Computed values

HSE06 hybrid DFT run on B2C2Ca [I4/mcm] finished: theoretical direct band gap = 1.68 eV
r²SCAN+rVV10 run on Au3Er3Sb4 [I-43d], (110) surface (remark: may be polar) finished: E_surf = 1.2 J/m2
HSE06 hybrid DFT run on La2O2Te [I4/mmm], temperature: 300 finished: c-axis κl at room temperature obtained by solving the BTE at the HSE06 level = 3.95 W m⁻¹ K⁻¹
r2SCAN meta-GGA run on moganite (O2Si) finished: r²SCAN fraction of the positive part of CTE(300 K) compensated by modes with γi < 0 = 3 %, mean linear thermal expansion coefficient at room temperature within the full quasi-harmonic approximation (r2SCAN) = 12.4 ppm/K [expt.: O2Si (amorphous, fused silica): linear thermal expansion coefficient 0.57 10⁻⁶/K (273 to 473 K)]